With harmonic transition-state theory on RPBE//rev-vdW-DF2, we obtain for the surface reaction MoO2Br2_ads → MoOBr2_ads + O_ads on Mo(321) with 5.4 × 10¹⁴ cm⁻² of preadsorbed Si (1.11 nm² surface supercell) (remark: may be too fast, as any rise to the separated fragments isn't counted) a log10 of the fraction of gas-phase collisions with the surface that lead to reaction at 300 °C of 0.0.